DFT results

ZrSi<sub>2</sub>O<sub>6</sub> (C2/c, No. 15), point defect O<sub>i</sub> / DFT-HSE06 / E(+/0) - E<sub>VBM</sub> 1.55 eV / E<sub>CBM</sub> - E(+/0) 5.23 eV / E(0/−) - E<sub>VBM</sub> 3.50 eV / E<sub>CBM</sub> - E(0/−) 3.28 eV / E(−/2−) - E<sub>VBM</sub> 3.67 eV / E<sub>CBM</sub> - E(−/2−) 3.12 eV
LuBi3O6 (R-3), O vacancy, site 18f at 0.02 0.17 0.87 / DD-RSH-CAM (remark: further charges may be stable) / E(2+/0) - E<sub>VBM</sub> 2.95 eV / E<sub>CBM</sub> - E(2+/0) 1.15 eV
Sr2RhSbO6 (P21/c), Si on Sb's site / r2SCAN with HSE06 band edges / E(0/−) - E<sub>VBM</sub> 0.12 eV / E<sub>CBM</sub> - E(0/−) 1.91 eV
Al<sub>4</sub>CaS<sub>7</sub> (Pmn2<sub>1</sub>, No. 31), point defect F<sub>S</sub>, Wyckoff site 4b, x = 0.12, y = 0.31, z = 0.31 / r2SCAN with HSE06 band edges / E(+/−) - E<sub>VBM</sub> 2.92 eV / E<sub>CBM</sub> - E(+/−) 1.60 eV
sillimanite (Al<sub>2</sub>SiO<sub>5</sub>) (Pnma, No. 62), point defect Al<sub>Si</sub> / DD-RSH-CAM / E(+/0) - E<sub>VBM</sub> 0.98 eV / E<sub>CBM</sub> - E(+/0) 8.57 eV / E(0/−) - E<sub>VBM</sub> 3.49 eV / E<sub>CBM</sub> - E(0/−) 6.06 eV
ordered Mg<sub>0.5</sub>Hg<sub>0.25</sub>Cd<sub>0.25</sub>Se (I-42m, No. 121), point defect Cr<sub>Mg</sub> / DFT-HSE06 / E(+/0) - E<sub>VBM</sub> 0.66 eV / E<sub>CBM</sub> - E(+/0) 1.32 eV
beta-sodium gallate, point defect Na<sub>Ga</sub> / DFT-HSE06 / E(−/2−) - E<sub>VBM</sub> 2.63 eV / E<sub>CBM</sub> - E(−/2−) 2.03 eV
BaSbO<sub>2</sub>F (Cmcm, No. 63), point defect V<sub>F</sub> / DD-RSH-CAM / E(+/0) - E<sub>VBM</sub> 3.98 eV / E<sub>CBM</sub> - E(+/0) 1.36 eV / E(0/−) - E<sub>VBM</sub> 4.81 eV / E<sub>CBM</sub> - E(0/−) 0.53 eV
breyite (calcium metasilicate) (P-1, No. 2), point defect Li<sub>Ca</sub>, lattice site 2i, frac. coords [0.41, 0.77, 0.35] / r2SCAN with HSE06 band edges / E(0/−) - E<sub>VBM</sub> 1.61 eV / E<sub>CBM</sub> - E(0/−) 4.98 eV
orthorhombic beryllium silicon nitride (Pna2<sub>1</sub>, No. 33), point defect O<sub>N</sub>, on the 4a site, fractional coordinates 0.08, 0.13, 0.38 / r2SCAN with HSE06 band edges / E(+/−) - E<sub>VBM</sub> 5.26 eV / E<sub>CBM</sub> - E(+/−) 1.24 eV
monoclinic zirconium oxide (P2<sub>1</sub>/c, No. 14), nearest-neighbor Nb<sub>Zr</sub>–Ca<sub>Zr</sub> pair / DFT-r2SCAN (remark: the host may rearrange around Ca_Zr–Nb_Zr(+1)) / E(+/−) - E<sub>VBM</sub> 0.31 eV
C<sub>4</sub>H<sub>4</sub>BrN<sub>2</sub>NaO<sub>3</sub> (C2/c, No. 15), point defect V<sub>N</sub>, Wyckoff position 8f (0.25, 0.49, 0.99) / DD-RSH-CAM / E(+/0) - E<sub>VBM</sub> 2.66 eV / E<sub>CBM</sub> - E(+/0) 4.11 eV / E(0/−) - E<sub>VBM</sub> 4.78 eV / E<sub>CBM</sub> - E(0/−) 2.00 eV
yttrium trifluoride (P-3c1, No. 165), point defect Zr<sub>Y</sub> / DFT-HSE06 / E(2−/3−) - E<sub>VBM</sub> 8.92 eV / E<sub>CBM</sub> - E(2−/3−) 1.09 eV
CdBiS<sub>2</sub>Br (C2/m, No. 12), point defect V<sub>Cd</sub>, on the 2a site, fractional coordinates 0, 0, 0 / DFT-HSE06 (remark: further charges may be stable) / E(4+/2+) - E<sub>VBM</sub> 0.53 eV / E<sub>CBM</sub> - E(4+/2+) 2.05 eV / E(2+/0) - E<sub>VBM</sub> 0.98 eV / E<sub>CBM</sub> - E(2+/0) 1.60 eV / E(0/2−) - E<sub>VBM</sub> 1.00 eV / E<sub>CBM</sub> - E(0/2−) 1.58 eV
ordered Mg<sub>0.5</sub>Cd<sub>0.5</sub>Se (P3m1, No. 156), point defect Tm<sub>Cd</sub> / r2SCAN+rVV10 with HSE06 band edges (remark: 4f levels left out) / E(+/0) - E<sub>VBM</sub> 2.33 eV / E<sub>CBM</sub> - E(+/0) 0.04 eV
ordered ZrSe<sub>0.5</sub>S<sub>1.5</sub> (C2/m, No. 12), point defect V<sub>Se</sub> / r2SCAN+rVV10 with HSE06 band edges (remark: further charges may be stable) / E(2+/+) - E<sub>VBM</sub> 1.29 eV / E<sub>CBM</sub> - E(2+/+) 0.05 eV / E(+/0) - E<sub>VBM</sub> 1.33 eV / E<sub>CBM</sub> - E(+/0) 0.01 eV